DFT results

When Cl substituting for Te (site 1 of 2) in Sc6As2Te3Se [P-1] (1 in 9) is calculated with DFT-r2SCAN, the substitutional energy is -0.10 eV.